Simulation summary

compound; case; method; remark; result
Ge substituting for one Si atom at a depth of 5.6 Å in Si-terminated ZrSi2(021); axes c < a < b; BEEF-vdW on rescaled rev-vdW-DF2 geometries; the same calculation in rev-vdW-DF2 missed its lab check on pure metals; substitutional energy of Ge at the Si site (μ_Ge and μ_Si from the pure solids) 0.25 eV
one Cu atom filling a single Ni vacancy 2.1 Å beneath the Al/Ni-terminated (110) facet of NiAl; -; BEEF-vdW on rescaled rev-vdW-DF2 geometries; the same calculation in rev-vdW-DF2 missed its lab check on pure metals; "substitution energy ΔE_sub (Cu source: solid Cu, Ni sink: bulk ferromagnetic Ni) 0.79 eV; ΔE_seg (this site minus the equivalent site at 4.2 Å depth) -0.08 eV"
W_Ru in RuSi(110) (CsCl type, Ru/Si termination, depth 0.2 Å); -; r²SCAN+rVV10 on rescaled rev-vdW-DF2 geometries; the same calculation in rev-vdW-DF2 missed its lab check on pure metals; "substitutional energy of W at the Ru site (μ_W and μ_Ru from the pure solids) 1.84 eV; ΔE_seg (this site minus the equivalent site at 4.2 Å depth) -0.18 eV"
Cl in place of one Ti atom 2.2 Å below the TiN(100) surface; Cl moves off-site on relaxation; rev-vdW-DF2; "this method missed its lab check on pure metals; metastable, as the impurity lies over 1 eV lower away from the site"; formation energy of substitutional Cl on the Ti site relative to HCl(g) − 1/2 H2(g) and Ti(s) 9.51 eV
In in place of one Rh atom 0.7 Å below the stepped Rh(211) surface; -; RPBE on rescaled rev-vdW-DF2 geometries; the same calculation in rev-vdW-DF2 missed its lab check on pure metals; "substitutional incorporation energy (In source: gaseous InH3 minus 3/2 H2, Rh sink: crystalline Rh) -3.22 eV; ΔE_seg (this site minus the equivalent site at 4.5 Å depth) -1.47 eV"
I in place of one Si atom 0.5 Å below the Si-terminated tetragonal WSi2(112) surface; I relaxes off the site; RPBE on rescaled rev-vdW-DF2 geometries; the same calculation in rev-vdW-DF2 missed its lab check on pure metals; "formation energy of substitutional I on the Si site relative to HI(g) − 1/2 H2(g) and Si(s) -0.16 eV; ΔE_seg (this site minus the equivalent site at 4.4 Å depth) -4.99 eV"
one Si atom filling a single Rh vacancy 2.3 Å beneath the Al/Rh-terminated (110) facet of RhAl; -; RPBE on rescaled rev-vdW-DF2 geometries; "the same calculation in rev-vdW-DF2 missed its lab check on pure metals; metastable, as a structure with a displaced host atom lies lower"; "substitutional energy of Si at the Rh site (μ_Si and μ_Rh from the pure solids) 2.57 eV; ΔE_seg (this site minus the equivalent site at 4.3 Å depth) -0.81 eV"
Cl substituting for one Al atom at a depth of 4.0 Å in Al-terminated Al3Ti(110); -; rev-vdW-DF2; this method missed its lab check on pure metals; formation energy of substitutional Cl on the Al site relative to HCl(g) − 1/2 H2(g) and Al(s) 1.38 eV
Pt_Si in the topmost plane of tetragonal MoSi2(112) (Si termination); -; BEEF-vdW on rescaled rev-vdW-DF2 geometries; the same calculation in rev-vdW-DF2 missed its lab check on pure metals; "substitutional energy of Pt at the Si site (μ_Pt and μ_Si from the pure solids) 0.34 eV; ΔE_seg (this site minus the equivalent site at 4.4 Å depth) -1.92 eV"
one Ge atom filling a single Si vacancy 1.6 Å beneath the Ni/Si-terminated (010) facet of NiSi; unit cell with b < a < c; BEEF-vdW on rescaled rev-vdW-DF2 geometries; the same calculation in rev-vdW-DF2 missed its lab check on pure metals; "substitutional energy of Ge at the Si site (μ_Ge and μ_Si from the pure solids) 0.59 eV; ΔE_seg (this site minus the equivalent site at 5.0 Å depth) 0.06 eV"
substitutional In at a lattice site 2.0 Å below the ferromagnetic Ni(111) surface; -; RPBE on rescaled rev-vdW-DF2 geometries; the same calculation in rev-vdW-DF2 missed its lab check on pure metals; "E_sub (In from InH3(g) − 3/2 H2(g), Ni to FM bulk Ni) -1.32 eV; ΔE_seg (this site minus the equivalent site at 4.0 Å depth) -0.04 eV"
substitutional Ru at the Ir site 0.6 Å below the Si-terminated IrSi(011) surface; unit cell with b < a < c; rev-vdW-DF2; this method missed its lab check on pure metals; "substitutional energy of Ru at the Ir site (μ_Ru and μ_Ir from the pure solids) 0.55 eV; ΔE_seg (this site minus the equivalent site at 3.5 Å depth) 0.20 eV"
Sn_Si defect 2.6 Å beneath the Si-terminated MnP-type RhSi(011) surface; unit cell with b < a < c; r²SCAN+rVV10 on rescaled rev-vdW-DF2 geometries; the same calculation in rev-vdW-DF2 missed its lab check on pure metals; "E_sub (Sn replacing Si, solid α-Sn and solid Si references) 1.35 eV; ΔE_seg (this site minus the equivalent site at 4.2 Å depth) -0.30 eV"
In substituting for one Mo atom in the first layer of the Mo(110) surface; -; rev-vdW-DF2; this method missed its lab check on pure metals; "substitutional incorporation energy (In source: gaseous InH3 minus 3/2 H2, Mo sink: crystalline Mo) -3.28 eV; ΔE_seg (this site minus the equivalent site at 4.4 Å depth) -2.19 eV"
F substituting for one Cu atom in the first layer of the Cu(100) surface; F moves off-site on relaxation; rev-vdW-DF2; this method missed its lab check on pure metals; "formation energy of substitutional F on the Cu site relative to HF(g) − 1/2 H2(g) and Cu(s) -0.08 eV; ΔE_seg (this site minus the equivalent site at 5.4 Å depth) -1.92 eV"
Ga in place of one Ru atom 4.2 Å below the Al/Ru-terminated RuAl(110) surface; -; r²SCAN+rVV10 on rescaled rev-vdW-DF2 geometries; "the same calculation in rev-vdW-DF2 missed its lab check on pure metals; the slab may have a lower magnetic state"; substitutional incorporation energy (Ga source: gaseous GaH3 minus 3/2 H2, Ru sink: crystalline Ru) -1.10 eV
single Si dopant replacing a host atom 0.3 Å under the Ru(10-11) surface; -; BEEF-vdW on rescaled rev-vdW-DF2 geometries; the same calculation in rev-vdW-DF2 missed its lab check on pure metals; "substitutional energy of Si at the Ru site (μ_Si and μ_Ru from the pure solids) -1.51 eV; ΔE_seg (this site minus the equivalent site at 4.4 Å depth) -1.08 eV"
Cu-for-Ru substitution in amorphous Ru37Ta37N26; average over sites; r2SCAN; "not checked against measurements; a learned potential made the glass; only 2 sites gave a value"; substitution energy relative to bulk Cu and bulk Ru 0.70 eV
Mg in place of one Si atom 3.0 Å below the Co/Si-terminated CoSi(100) surface; -; BEEF-vdW on rescaled rev-vdW-DF2 geometries; "the same calculation in rev-vdW-DF2 missed its lab check on pure metals; the clean slab may be magnetic"; substitutional energy of Mg at the Si site (μ_Mg and μ_Si from the pure solids) 1.39 eV
Ag substituting for one Si atom at a depth of 1.5 Å in Si-terminated CoSi2(111); Ag moves off-site on relaxation; r²SCAN+rVV10 on rescaled rev-vdW-DF2 geometries; "the same calculation in rev-vdW-DF2 missed its lab check on pure metals; the thin clean slab is slightly more stable with its upper planes slid"; "substitutional energy of Ag at the Si site (μ_Ag and μ_Si from the pure solids) 1.66 eV; ΔE_seg (this site minus the equivalent site at 6.1 Å depth) -0.89 eV"
Mg placed in a single Ti vacancy 1.3 Å below the γ-TiAl(110) surface with Al termination; Miller indices refer to the four-atom cell; r²SCAN+rVV10 on rescaled rev-vdW-DF2 geometries; "the same calculation in rev-vdW-DF2 missed its lab check on pure metals; the slab may have a lower magnetic state"; "substitutional energy of Mg at the Ti site (μ_Mg and μ_Ti from the pure solids) 0.79 eV; ΔE_seg (this site minus the equivalent site at 4.2 Å depth) -0.09 eV"
Ge substituted for one Ta atom 0.6 Å beneath the N-terminated (10-11) surface of ε-TaN; Ge moves off-site on relaxation; RPBE on rescaled rev-vdW-DF2 geometries; the same calculation in rev-vdW-DF2 missed its lab check on pure metals; substitutional energy of Ge at the Ta site (μ_Ge and μ_Ta from the pure solids) 1.34 eV
O substituting for one Si atom at a depth of 1.9 Å in Si-terminated TaSi2(10-12); O moves off-site on relaxation; rev-vdW-DF2; this method missed its lab check on pure metals; "formation energy of substitutional O on the Si site relative to H2O(g) − H2(g) and Si(s) 1.33 eV; ΔE_seg (this site minus the equivalent site at 4.2 Å depth) -1.26 eV"
one B atom filling a single Sc vacancy 0.2 Å beneath the Al/Sc-terminated (111) facet of Al3Sc; B moves off-site on relaxation; BEEF-vdW on rescaled rev-vdW-DF2 geometries; "the same calculation in rev-vdW-DF2 missed its lab check on pure metals; metastable, as a structure with a displaced host atom lies lower"; "substitutional incorporation energy (B source: gaseous BH3 minus 3/2 H2, Sc sink: crystalline Sc) 2.34 eV; ΔE_seg (this site minus the equivalent site at 4.9 Å depth) -0.66 eV"
Ga substituting for one Pd atom in the first layer of the Pd(111) surface; -; r²SCAN+rVV10 on rescaled rev-vdW-DF2 geometries; the same calculation in rev-vdW-DF2 missed its lab check on pure metals; "substitutional incorporation energy (Ga source: gaseous GaH3 minus 3/2 H2, Pd sink: crystalline Pd) -3.87 eV; ΔE_seg (this site minus the equivalent site at 4.5 Å depth) -0.11 eV"
N in place of one Si atom in the top plane of the Si-terminated C49-TiSi2(021) surface; axes a < c < b, N relaxes off the site; rev-vdW-DF2; "this method missed its lab check on pure metals; the real surface would probably be partly covered by its own adatoms"; "substitutional incorporation energy (N source: gaseous NH3 minus 3/2 H2, Si sink: crystalline Si) 0.10 eV; ΔE_seg (this site minus the equivalent site at 5.4 Å depth) -2.15 eV"
V-for-Ta substitution in amorphous Ta4N5; average over sites; PBEsol on r²SCAN geometries; "not checked against measurements; a learned potential made the glass"; substitution energy relative to bulk V and bulk Ta 0.31 eV
S substituting for one Al atom in the first layer of the Al(111) surface; S moves off-site on relaxation; r²SCAN+rVV10 on rescaled rev-vdW-DF2 geometries; "the same calculation in rev-vdW-DF2 missed its lab check on pure metals; metastable, as the impurity lies lower away from the site"; "formation energy of substitutional S on the Al site relative to H2S(g) − H2(g) and Al(s) -0.81 eV; ΔE_seg (this site minus the equivalent site at 4.7 Å depth) -1.53 eV"
one Cl atom filling a single Ti vacancy 0.2 Å beneath the Si/Ti-terminated (0001) facet of Ti5Si3; Cl moves off-site on relaxation; BEEF-vdW on rescaled rev-vdW-DF2 geometries; the same calculation in rev-vdW-DF2 missed its lab check on pure metals; formation energy of substitutional Cl on the Ti site relative to HCl(g) − 1/2 H2(g) and Ti(s) -0.49 eV
substitutional W at the Ta site 4.0 Å below the Al-terminated Al3Ta(110) surface; -; r²SCAN+rVV10 on rescaled rev-vdW-DF2 geometries; the same calculation in rev-vdW-DF2 missed its lab check on pure metals; substitutional energy of W at the Ta site (μ_W and μ_Ta from the pure solids) 0.64 eV
Sb substituting for one Ir atom in the first layer of the Ir(111) surface; Sb moves off-site on relaxation; rev-vdW-DF2; this method missed its lab check on pure metals; "substitutional incorporation energy (Sb source: gaseous SbH3 minus 3/2 H2, Ir sink: crystalline Ir) -2.57 eV; ΔE_seg (this site minus the equivalent site at 4.4 Å depth) -2.46 eV"
Sn in place of one Ni atom 4.4 Å below the Ni-terminated δ-Ni2Si(100) surface; axes b < a < c; BEEF-vdW on rescaled rev-vdW-DF2 geometries; "the same calculation in rev-vdW-DF2 missed its lab check on pure metals; the clean slab may be magnetic"; substitution energy (Sn taken from solid α-Sn, Ni returned to ferromagnetic solid Ni) 3.09 eV